DFT results

| Compound | System | Method | Remark | X-ray absorption onset E_onset at the O K edge (0.25 Mb criterion) [eV] | O K-edge XAS centroid (528–548 eV) [eV] | Oxygen K-edge absorption peak energy (1st of 2 peaks) [eV] | Energy of the 2nd of 2 maxima in the oxygen K-edge X-ray absorption spectrum [eV] |
|---|---|---|---|---|---|---|---|
| amorphous In-Ga-Zn oxide (In:Ga:Zn = 3:2:1) | O atom (neighbours Ga at 1.81 Å (which has 4 O), In at 2.07 Å (5 O), In at 2.13 Å (6 O); 3.73 Å from the defect) at an O vacancy (charge 0; the missing O was bonded to 2 In, 1 Ga and 1 Zn; nearest metals Ga at 1.5 Å, In at 2.1 Å, In at 2.6 Å, Zn at 2.9 Å and Zn at 3.0 Å), 1 eV broadening, energy scale calibrated to ZnO's measured peak | r2SCAN with a full core hole | such values missed their lab check; a learned potential made the glass | 531.62 | 538.87 | 535.3 | 540.6 |